DFT results

Compound & System & Theory & Remark & BE(O 1s) relative to E$_{vac}$ of the surface prior to adsorption (single-line experimental calibration) [eV] \\
\hline
AlN(10-10), with one NH2 on each top Al and one H on each top N & O atom (in C3H10AlN2O; bonded to C and Al; accepting 2 H bonds from N) of the adsorbed product of the step N-AlMe(OiPr)* + N2H4 → N-Al(OiPr)(NHNH2)* + CH4 (earlier: AlMe2(OiPr) monomer binds at N-H and loses Me as CH4), coverage 1.08 per nm² & PBEsol ΔSCF on r2SCAN+rVV10 geometries & its lab check passed, but had no case like this; the product may have lower forms & 535.26 \\